adsorbate-free Ru(0001), surface Ru atom (bonded to 9 Ru, and to N of the adsorbate; 0.1 Å above the adsorbate-free surface's top heavy atom; one of 2 alike) beside intact adsorbed N2O, surface coverage 0.99 nm⁻²
functional: RPBE ΔSCF on r2SCAN+rVV10 geometries
remark: at best metastable, as a reacted form is lower
binding energy of the Ru 3d5/2 photoemission line (zero at the Fermi level, calibrated using one measured line): 279.82 eV
Ru 3d5/2 CLS relative to the substrate component: -0.17 eV

bare, unpassivated (110) RuAl, surface Ru atom (bonded to 6 Al and 4 Ru, and to Cl of the adsorbate; level with the adsorbate-free surface's top heavy atom; one of 4 alike) beside reacted PCl3 (split into P (on Al and Ru) and 3 × Cl (on Al and Ru)), surface coverage 1.00 nm⁻²
functional: r2SCAN ΔSCF on r2SCAN+rVV10 geometries
remark: its lab check passed, but had no case like this; its calibration, in a metal, may not carry over; other products may be lower
binding energy of the Ru 3d5/2 photoemission line (zero at the Fermi level, calibrated using one measured line): 278.66 eV